Calculated properties

We ran PET-OMAD-S (machine-learned potential) on monoclinic In<sub>4</sub>AgAu<sub>7</sub>Bi<sub>2</sub>Sb<sub>2</sub> in Cm (remark: doubtful: the cell and its end members may not have kept one structure) and found that its energy relative to the composition-weighted average of In<sub>2</sub>Au<sub>4</sub>BiSb and In<sub>2</sub>Ag<sub>4</sub>BiSb in their Amm2 forms is 0.722 meV per atom.